formula; symmetry; theory; result
orthorhombic SnKBr₃; Cmcm; r2SCAN+rVV10; computed direct band gap with SOC 2.31 eV
BaGa2SnS6; C2/c; r2SCAN+rVV10; "density of states effective mass for electrons 0.30 m_0; effective density of states at the conduction band edge at room temperature 4.2e+18 cm^-3; gap to the next-higher conduction band 1.04 eV; effective hole mass 1.4 m_0; effective hole mass for density of states calculations 1.9 m_0; effective density of states in the valence band at room temperature 6.7e+19 cm^-3"
tetragonal In₅CoZr; P4/mmm; r2SCAN; "zirconium 4d occupation number per atom 3.3; EF-referenced center of mass of the occupied Zr 4d partial DOS -2.36 eV; cobalt 3d occupation number per atom 8.1; EF-referenced center of mass of the occupied Co 3d partial DOS -1.52 eV; indium 5s occupation number per atom 1.0; EF-referenced center of mass of the occupied In 5s partial DOS -6.29 eV"
cubic RhRuScSb; F4̄3m; r2SCAN; "Re εr at 633 nm wavelength 13; imaginary permittivity ε″ at 633 nm 20"